Computed values

At the HSE06-D3//r2SCAN+rVV10 level, HfI₄ on an a-SiO₂ slab with a surface density of 4.1 F per nm² (coverage 0.69 per nm², intact) (remark: not checked against measurements; one small patch, and a learned potential made the glass; the surface is metastable, as it has a lower form) shows a binding energy to the surface (negative if bound) of -0.87 eV.

At the transition-state theory on r2SCAN+rVV10 level, the reaction Ru(EtCp)2 → Ru(EtCp)* + EtCp* (Ru(EtCp)2 = bis(ethylcyclopentadienyl)ruthenium) at a full inhibitor layer of butylamine (bound by BuNH2 → C4H10N* + ½ H2; 6.1 per nm²), less one molecule per cell, on clean Cu(111) (1.48 nm² cell, gas at 10 Pa) (remark: not checked against measurements; from a constrained structure, not a true saddle; the final products' energy is unknown; the inhibitors move aside, over an unknown barrier; with estimated vibrations) shows a log10 of the net rate per site in s⁻¹ at 150 °C, ignoring competing reactions of -65.0, a log10 of the net rate per site in s⁻¹ at 250 °C, ignoring competing reactions of -52.7 and a log10 of the net rate per site in s⁻¹ at 350 °C, ignoring competing reactions of -44.3.

According to r2SCAN-D4//ωB97X-D3(BJ), the dissociative (e,2e) ionization of gas-phase CF₃OCHF₂ to CHF₂⁺ and neutral CF₃O (parent molecule: difluoromethyl trifluoromethyl ether) has a thermochemical threshold at 0 K of 13.00 eV.

According to ωB97M-V/SMD//B3LYP-D4, the first intermediate in the aqueous cleavage of the Si-Si bond of SiH(OSiH3)(SiH3)-SiH3 (a cluster model of silicon's native oxide) by OH⁻ (3 further explicit waters, etchant at 1 mol/L, associative path; at this point: adduct) has a Si–Si(leaving group) Wiberg bond index of 0.94, an intrinsic atomic orbital partial charge on the central silicon atom of 0.72 e and an intrinsic atomic orbital (IAO) charge of the departing silicon of 0.31 e.

At the DD-RSH-CAM level, a sodium-for-aluminum substitution (Na_{Al}) in B3 AlAs shows a maximum stable charge state of 1 e and a minimum stable charge q_min of -2 e.

At the ωB97X-D3(BJ) level, the bimolecular gas-phase exchange TiBr₄ + BH₃ → TiHBr₃ + BH₂Br shows a d(Ti–H) of the new bond in the first product of 1.65 Å, a first-product Mayer bond order for the newly created Ti–H bond of 0.97, a Hirshfeld atomic charge of titanium in product 1 of 0.34 e, a B–Br internuclear separation for the new bond in the second-listed product of 1.89 Å, a MBO of the newly formed B–Br bond in product 2 of 1.34 and a Hirshfeld partial charge q(B) in the second product of 0.15 e.

At the hybrid DFT (HSE06) level, interstitial copper (Cuᵢ) in YAG (Y₃Al₅O₁₂) (Ia-3d) (with the pure elements as reservoirs) (remark: a lower state may be missing; not checked against measurements) shows a formation energy with the Fermi level at midgap of 3.70 eV, a lowest-formation-energy charge state at midgap of 1 e, an E_f(q = +3, E_F = E_VBM) of -1.75 eV, an E_f(q = +2, E_F = E_VBM) of -1.54 eV and an E_f(q = +1, E_F = E_VBM) of 0.55 eV.

According to PBEsol on r2SCAN geometries, In on Rh's site at the intrinsic stacking fault on (111) in Rh (Fm-3m) (remark: not checked against measurements) has a ΔE_seg (site adjacent to the fault plane, nearest position, negative = segregation favored) of -0.125 eV.

According to ωB97M-V//PBE0-D3(BJ), the gas-phase reaction Zn(OtBu)2 + H2O → Zn(OH)(OtBu) + tBuOH (remark: not checked against measurements; the saddle lies below the separated products; the reactants first form a complex; the barrier from the reactants' complex may be much higher) has a single-step enthalpy barrier at 298 K from separated reactants of -24.1 kJ/mol, a single-step activation free energy from separated reactants at 298 K and 1 bar of 24 kJ/mol, a single-step activation free energy from separated reactants at 500 K and 1 bar of 57 kJ/mol and a single-step activation free energy from separated reactants at 700 K and 1 bar of 89 kJ/mol.

At the r2SCAN+rVV10//rev-vdW-DF2 level, the surface reaction CH₃OH_ads → CH₃_ads + OH_ads on Mo₃Si(110), Si termination (remark: the same calculation in rev-vdW-DF2 missed its lab check) shows an activation energy (E_a) relative to the adsorbed reactant state of 1.55 eV and an energy of the activated complex relative to the reactant in the gas phase of 0.71 eV.

According to DFT (r2SCAN), an In atom (neighbours O at 2.11, 2.18, 2.18, 2.23, 2.25 and 2.35 Å; nearest metal Zn at 3.03 Å; 4.49 Å from the defect) at an O vacancy (charge +1; the missing O was bonded to 4 Zn; nearest metals Zn at 1.8 Å, Zn at 1.9 Å, Zn at 2.0 Å, Zn at 2.3 Å and Ga at 3.5 Å) in amorphous In-Ga-Zn oxide (In:Ga:Zn = 1:1:4) (remark: not checked against measurements; a learned potential made the glass; this method's Ga and In couplings were 30 to 70% too small in two measured radicals; the isotropic part lacks core polarization; this form is never the stable one in HSE06) has an isotropic hyperfine parameter a for In-115 of 29.6 MHz, a principal value of A(¹¹⁵In) with the smallest magnitude of 29.0 MHz, a ¹¹⁵In A-tensor principal value (middle by absolute value) of 29.1 MHz and an A_max(¹¹⁵In) (hyperfine principal value of largest magnitude) of 30.6 MHz.

At the HSE06+rVV10 on r2SCAN+rVV10 geometries level, a single Rh atom on free-standing graphene with a divacancy whose rim is decorated with one H on each of its 4 atoms (remark: the same calculation in r2SCAN+rVV10 missed its lab check) shows a maximum binding energy over all sites, relative to the free atom (positive = bound) of 2.41 eV, a ΔE_TS for atom permeation, referenced to the gas-phase atom of -1.53 eV, an energy of the most strongly bound site measured from the adatom state on the pristine sheet of -1.13 eV and an energy of the penetration transition state referenced to the adatom on the pristine sheet of -0.25 eV.

According to DFT (PBEsol), C at the Ir/TiN coincidence phase boundary with (111) planes facing each other and Ti-terminated TiN (one solute atom per 1.02 nm², matched at 16:13 surface cells, rotated by 13.9°, TiN strained by 0.8% and 0.8%) (remark: the same calculation in r2SCAN missed its lab check; an idealized interface, with no sites tried inside the TiN; the conductor would break within itself first) has a change in ideal work of separation per segregant atom, Rice-Wang thermodynamic model, segregant on the TiN fracture surface (negative if embrittling) of -0.17 eV.

According to HSE06 on r2SCAN geometries, an O atom (bonded to 2 In and 1 Zn; to 2 In and 2 Zn without the defect; 2.99 Å from the defect) at an O vacancy holding one H (charge +1; as H on metal; the missing O was bonded to 1 In, 1 Ga and 2 Zn; nearest metals Zn at 1.6 Å, In at 2.2 Å, Zn at 2.6 Å, Ga at 3.1 Å and In at 3.4 Å) in amorphous InGaZnO4 (cooled at 270 K/ps) (remark: such values missed their lab check; a learned potential made the glass; includes a lasting rearrangement of the glass) has a ¹⁷O quadrupole coupling C_Q (eQV_zz/h) of 4.54 MHz.

According to B3LYP-D4/C-PCM with no outer waters, [Al(C₆H₄O₂)(OH)(H₂O)₃](aq) (octahedral, singlet, ligand bound by 2 phenolic O; ligand, in any protonation state: catecholate) has a highest harmonic frequency of 3848 cm⁻¹.

At the ωB97X-D3(BJ) level, the gas-phase reaction Hf(CH₃O)₄ + HCl → Hf(CH₃O)₃Cl + CH₃OH shows a d(Hf–Cl) of the new bond in the first product of 2.38 Å, a first-product Mayer bond order for the newly created Hf–Cl bond of 0.97, a Hirshfeld atomic charge of hafnium in product 1 of 0.82 e, a H–O internuclear separation for the new bond in the second-listed product of 0.96 Å and a MBO of the newly formed H–O bond in product 2 of 0.98.